DFT results

r2SCAN meta-GGA gives oxygen interstitial (O_i) in a-In-Ga-Zn-O with In:Ga:Zn = 2:1:1 (at a site where it rests at charge 0 as a peroxide ion, with O bonded to In at 2.25 Å, In at 2.30 Å, In at 2.63 Å, and O bonded to In at 2.18 Å, In at 2.29 Å, In at 2.30 Å, Fermi level at the conduction band minimum, against ½O2) (remark: a learned potential made the glass; not checked against measurements, and a related check on crystals missed; one site in one model; includes a lasting rearrangement of the glass) an energy required to form the defect in charge state 0 of 0.79 eV and an energy required to form the defect in charge state -2 of -0.89 eV.
r2SCAN on r2SCAN+rVV10 geometries gives a C atom (in C4F5; bonded to 2 F and C; 1.9 Å above the adsorbate-free surface's top heavy atom) of reacted hexafluorobutadiene (split into C4F5 (on Si) and F (on Si)) on Si(100)-(2×1), with one OH and one H on each dimer, and every OH on the same side of the row (coverage 0.85 per nm²) (remark: other products may be lower) a C Bader charge (ground state) of 1.04 e.
r2SCAN+rVV10//rev-vdW-DF2 gives CCCHCHCCC adsorbed on Ru(0001) (remark: the same calculation in rev-vdW-DF2 missed its lab check) an energy of formation from CH4(g) and H2(g) of 8.96 eV.
r2SCAN+rVV10 gives O-adsorbed Al(100) (θ = 18.9 O/nm², initially adsorbate-free surface) (surface area of 1.27 nm² per cell) (remark: a rebuilt layer, which a real surface needn't reach; from a provisional projection) a ⟨ICOHP⟩ of intact Al–Al back bonds, before modification, surface Al sites taking up 2 added O of -1.78 eV and an avg. ICOHP (Al–Al back bonds, intact), after modification, surface Al bound to 2 added O of -1.42 eV.
ωB97M-V/C-PCM//B3LYP-D4 predicts that the aqueous cleavage of the Ga-N bond of Ga(OH)2(H2O)-NHGa(OH)2(H2O) (a cluster model of GaN) by water (helped by NH3) (3 further explicit waters, etchant at 1 mol/L, hydrolysis) (remark: this method missed its lab check; includes the metal's uptake of water; the metal may hold too few waters; forms with a further bridge, which can be much lower, were left out) has a Gibbs free energy of the reactant complex relative to the separated reactants at 25 °C of -25.9 kJ mol⁻¹, a ΔG_TS relative to the free reactants for Ga–N bond scission at 25 °C of 28.2 kJ mol⁻¹ and a product-complex free energy at 25 °C, referenced to the free reactants of -36.5 kJ mol⁻¹.
r2SCAN meta-GGA gives the O_i-C_Si associate in β-Si3N4 (defect charge of -2) (remark: such values missed their lab check) an initial-state N 1s core-level binding-energy shift relative to the perfect crystal (single atom 1.5 Å from the defect center, lower value of the 2 inequivalent sites at that distance) of -0.26 eV, a N 1s BE shift vs. defect-free bulk in the initial-state approximation (single atom 1.5 Å from the defect centre, higher-valued of 2 environments at this distance) of -0.03 eV, an initial-state shift in N 1s core-electron binding energy (ΔCEBE) from its perfect-crystal value, for a single atom 2.2 Å from the defect center of -3.29 eV, an initial-state Si 2p core-level binding-energy shift relative to the perfect crystal (single atom 2.7 Å from the defect center, lower value of the 2 inequivalent sites at that distance) of -0.64 eV, a Si 2p BE shift vs. defect-free bulk in the initial-state approximation (single atom 2.7 Å from the defect centre, higher-valued of 2 environments at this distance) of -0.58 eV and an initial-state shift in Si 2p core-electron binding energy (ΔCEBE) from its perfect-crystal value, for a single atom 2.8 Å from the defect center of -0.80 eV.
RPBE//PBE0-D3(BJ) gives the gas-phase reaction Al(CH3CH(CH2)CH3)2F → AlH(CH3CH(CH2)CH3)F + CH3C(CH2)CH3 (remark: the same calculation in ωB97M-V missed its lab check on main-group barriers) an activation enthalpy ΔH‡ at 298 K, one step of 101.6 kJ mol⁻¹.
ωB97M-V//r2SCAN+rVV10 gives an inhibitor layer of ethanol (bound by EtOH + OH* → C2H5O* + H2O) on amorphous WO3 with 4.1 OH per nm² (a model of tungsten's native oxide) (1.46 nm² cell) (remark: r2SCAN+rVV10 missed its lab check on layers' densities and losses; another form might fill its gaps; one patch of a glass that a learned potential made; this layer may not form) a saturation density of molecules, until sites are exhausted or further molecules bind over 0.5 eV more weakly than the first of 3.4 molecules per nm².
rev-vdW-DF2 predicts that the loss of one F atom from adsorbed AlF3 to the Mo(321) surface, leaving AlF2* and F* has a stretched Al-F bond length in the TS geometry (bond breaking) of 2.63 angstrom, a transition-state imaginary-mode wavenumber with immobile slab atoms, sign dropped of 106 cm-1, a net Bader charge of the adsorbate at the transition state of -0.69 e and a ZPE difference between transition state and initial state of -0.02 eV.
PBEsol + dilute-defect thermodynamics predicts that Si_i in Pd2Si [P-62m] (two Si atoms sharing one Si site, pair axis roughly ∥ ⟨001⟩) (remark: not checked against measurements; the crystal distorts easily, so it may depend on the cell; may depend on the cell's size) has an effective formation energy at 300 °C in the stoichiometric crystal of 0.80 eV, an E_f^eff (300 °C, 0.2 at.% excess Pd) of 1.98 eV and an E_f^eff (300 °C, 0.2 at.% excess Si) of 0.00 eV.
r2SCAN+rVV10 gives the reaction Sr-O + H2O → Sr-OH + H-O of one molecule with one Sr-O bond in amorphous SrTiO3 (at one 2.41 Å bond picked for a low product, with the attacked Sr bonded to 7 O, and the leaving O to 1 Ti and 3 Sr at angles of 98°, 112° and 116° to the bond) (remark: barely checked against measurements; a learned potential made the glass; other bonds change too; probably about 0.2 eV too low, to judge by coupled cluster on molecules; the search is unsure in glasses with a metal; the attacked bond doesn't fully break) an energy of the activated complex relative to the free gas and the bare glass of -0.65 eV and an activation barrier ΔE‡ referenced to the molecule's most stable precursor state at the bond of 0.57 eV.
r2SCAN-D4/SMD//B3LYP-D4 gives the aqueous cleavage of the Si-O bond of SiH3-OSiH3 (a cluster model of hydrogen silsesquioxane) by acid hydrolysis with H3O⁺ (associative attack at 1 molar etchant, with 3 more water molecules included explicitly) (remark: this method missed its lab check; the change with temperature is unreliable; probably too high, as the hydronium must stay beside the bond) a log10 of the Eyring rate constant per bond (s⁻¹) at 80 °C and 1 M etchant of 0.9 and a log10 of the Eyring rate constant per bond (s⁻¹) at 160 °C and 1 M etchant of 1.6.
ωB97X-D3(BJ) gives gaseous SiCl3(OMe)⁺ (doublet, cation of: trichloro(methoxy)silane) a most positive spin population of an individual chlorine atom from Hirshfeld analysis of 0.06 and an OCH3 group spin population (Hirshfeld) of 0.91.
HSE06-D3(BJ)//r2SCAN+rVV10 gives the reaction [C4H9S]* + HfCl4 → Cl* + [C4H9S]HfCl3 at a full inhibitor layer of butanethiol (bound by BuSH + OH* → C4H9S* + H2O; 3.3 per nm²) on amorphous HfO2 with 6.7 OH per nm² (1.19 nm² cell) (remark: not checked against measurements; one patch of a glass that a learned potential made) a ΔE_rxn (separated reactants → separated products) of 0.39 eV.
r2SCAN-D4//ωB97X-D3(BJ) predicts that the electron-induced loss of a singly charged hydrogen cation from gas-phase HCOCl leaving neutral ClCO and 2 free electrons (remark: not checked against measurements) has a thermochemical threshold E_th(0 K) of 17.34 eV.
scalar-relativistic MP2 predicts that the He + He system (two neutral atoms in free space) (lowest-energy electronic solution found, vs. two non-interacting atoms) (remark: the same calculation in r2SCAN missed its lab check on noble gases' repulsion below 80 eV) has an interaction energy ΔE_int at 0.7 Å of 12.99 eV, an interaction energy ΔE_int at 0.8 Å of 8.824 eV, an interaction energy ΔE_int at 0.9 Å of 5.951 eV, an interaction energy ΔE_int at 1 Å of 3.986 eV, an interaction energy ΔE_int at 1.1 Å of 2.653 eV and an interaction energy ΔE_int at 1.2 Å of 1.755 eV.
r2SCAN meta-GGA predicts that the Li_Zn-Al_Zn associate in zincite (ZnO) (defect charge of 0) (remark: such values missed their lab check) has an initial-state shift in O 1s core-electron binding energy (ΔCEBE) from its perfect-crystal value, for a single atom 1.1 Å from the defect center of -0.26 eV, an initial-state shift in O 1s core-electron binding energy (ΔCEBE) from its perfect-crystal value, for a single atom 2.1 Å from the defect center of -0.69 eV, a ΔE_B(O 1s) relative to the perfect crystal (initial state, mean of 2 atoms 2.4 Å from the defect centre) of 0.34 eV, a ΔE_B(O 1s) relative to the perfect crystal (initial state, mean of 2 atoms 3.1 Å from the defect centre) of -0.74 eV and an initial-state shift in O 1s core-electron binding energy (ΔCEBE) from its perfect-crystal value, for a single atom 3.3 Å from the defect center of 0.36 eV.
CCSD(T)//ωB97X-D3(BJ) predicts that the gas-phase EI fragmentation AlHCl + e⁻ → [AlH]⁺ + Cl + 2e⁻ (remark: not checked against measurements) has a thermochemical threshold E_th(0 K) of 11.88 eV.
dielectric-dependent range-separated hybrid r2SCAN predicts that substitutional Rh on the W site in freestanding 2H-WS2 monolayer (remark: such values missed their lab check) has a (0/-) CTL above the VBM of 1.93 eV, a (0/-) CTL below the CBM of 1.00 eV, an ε(0/-1) vs. vacuum of -4.51 eV, a (-/2-) CTL above the VBM of 3.09 eV, a (-/2-) CTL below the CBM of -0.16 eV and an ε(-1/-2) vs. vacuum of -3.34 eV.
ωB97M-V//PBE0-D3(BJ) gives the gas-phase reaction InBr3 → InBr2 + Br (remark: not checked against measurements) a BDE at 298 K of 300.7 kJ mol⁻¹, a ΔG_rxn at 298 K and 1 bar of 258 kJ mol⁻¹, a ΔG_rxn at 500 K and 1 bar of 228 kJ mol⁻¹ and a ΔG_rxn at 700 K and 1 bar of 197 kJ mol⁻¹.
r2SCAN ΔSCF on HSE06 geometries gives an O atom (bonded to 3 Al at 1.74 to 1.87 Å; 5.4 Å into the amorphous Al2O3 from the interface) in a stack of Al2O3/In0.5Ga0.5As(001) with the substrate ending in a cation plane (remark: atoms' shifts narrowly missed their lab check; one small model of the interface; the alloy is an ordered stand-in) an O 1s XPS peak shift towards higher binding energy from the average position inside the amorphous Al2O3 of -0.50 eV.
r2SCAN+rVV10 predicts that the etch step CH3Cl(g) → CH3 (on 1 Al and 1 N) + Cl (on 1 Al) (CH3Cl breaking its C-Cl bond) on bare (10-10) surface of AlN (simulation cell of 0.93 nm²) has an outward dipole moment of the cell with the products adsorbed, relative to the unreacted surface of -0.17 e Å.
HSE06 hybrid DFT predicts that polar orthorhombic (Pca21) HfO2 with Ba on 9.38% of the cation sites and compensating vacancies on 4.69% of the O sites (stress-free, one quasi-random Hf29Ba3O61 cell) (remark: not checked against measurements; a more distorted form of the stress-free polar phase is lower) has an ε_∞ (mean) of 4.33.
r2SCAN+rVV10 predicts that one Mg atom on free-standing pristine monolayer 1T-HfSe2 (where it lands, in a periodic sheet of 48 atoms) (remark: the spin state depends on the k-mesh) has a HOMO energy relative to the vacuum level on the atom's side of -4.47 eV and a LUMO energy relative to the vacuum level on the atom's side of -4.40 eV.
r2SCAN+rVV10 gives the band of the rock of GeH3 bonded to Si (mixed with the motion of the slab's own bonds; 2 modes per cell) at the reacting site after the step GeH4(g) → GeH3* + H* (at the two atoms of one dimer (bare Si and bare Si)) on clean Si0.75Ge0.25(001)-2×1 (in-plane cell area of 2.4 nm²) (remark: the product may have lower forms) a harmonic band position averaged over modes with intensities as weights of 469 cm-1 and a harmonic frequency of the deuterated isotopologue (D replacing H) of 386 cm-1.
binary-encounter-Bethe (BEB) theory on Hartree-Fock orbitals with an ωB97M-V threshold predicts that gaseous Al(OH2) (name: aquaaluminium) (remark: not checked against measurements; a structure keeps a stray imaginary mode) has an electron-impact TICS at 8 eV of 2.48 Å², an electron-impact TICS at 10 eV of 3.81 Å², an electron-impact TICS at 12 eV of 5.01 Å², an electron-impact TICS at 15 eV of 6.23 Å², an electron-impact TICS at 20 eV of 7.40 Å² and an electron-impact TICS at 30 eV of 8.41 Å².
r2SCAN + Boltzmann transport predicts that Si-terminated fluorite CoSi2(111) roughened by a compact island of about half a monolayer of its own atoms (terminated with the top layer 0.77 Å above the next ((Co)) layer, surface cell area 147 Å²) (remark: this method missed its lab check on pure metals) has a diffusivity of surface scattering, 1 - p (0 if perfectly specular) of 0.752 and a resistivity increase due to surface scattering times film thickness, per surface, for thick films of 14.20 μΩ cm nm.
DFT (PBEsol) predicts that aluminum and tantalum co-doped tetragonal-phase Hf0.5Zr0.5O2 (P42/nmc), at 12.5% and 12.5% of cation sites, respectively (fully relaxed, single Hf12Zr12Al4Ta4O64 SQS) (remark: not checked against measurements; the tetragonal cell is distorted, and is tetragonal only on average) has a calculated band gap E_g (counting any defect levels) of 3.61 eV.
RPBE + transition-state theory with r2SCAN vibrations gives TiSi2 [Cmcm] (stoichiometric composition) (remark: the same calculation in r2SCAN missed its lab check on diffusion in compounds; leaves out a mechanism that could be faster; a lower path may exist) an activation energy for net-transport (non-tracer) diffusion of Ti along the c axis at 300 °C of 3.80 eV, a log10 of the mass-transport (non-tracer) diffusion coefficient of Ti along the c axis in cm²/s at 100 °C of -50.5, a log10 of the mass-transport (non-tracer) diffusion coefficient of Ti along the c axis in cm²/s at 300 °C of -32.6 and a log10 of the mass-transport (non-tracer) diffusion coefficient of Ti along the c axis in cm²/s at 400 °C of -27.7.
transition-state theory on r2SCAN+rVV10 gives the reaction MoOF4 → MoOF3* + F* at a full inhibitor layer of aniline (bound by aniline → C6H6N* + ½ H2; 4.5 per nm²) on bare TiN(100) surface (in-plane cell area 1.78 nm², pressure of the gas 10 Pa) (remark: not checked against measurements; from a constrained structure, not a true saddle; the adsorbed precursor is ionized, so this holds only at about one per cell; the inhibitors move aside, over an unknown barrier; the top may be a constrained point on the way into the layer; with estimated vibrations) an Arrhenius activation energy referenced to the adsorbed state at 400 °C of 1.29 eV, a log10 of the pre-exponential factor for the reaction from the adsorbed state in s⁻¹ at 400 °C of 12.2 and a log10(k/s⁻¹) from the adsorbed state at 400 °C of 2.5.
optB88-vdW//rev-vdW-DF2 predicts that the reaction ScCp2Cl* + AlCl2* → ScCp2* + AlCl3* on Al/Sc-terminated Al3Sc(111) (remark: the same calculation in rev-vdW-DF2 missed its lab check) has a barrier height from the separately adsorbed reactants of 0.44 eV.
B2GP-PLYP-D3(BJ)//ωB97X-D3(BJ) gives Cl⁻ formation from gaseous ZrClBr by electron-induced ion-pair dissociation, leaving ZrBr⁺ (remark: not checked against measurements) a thermochemical threshold E_th(0 K) of 8.33 eV.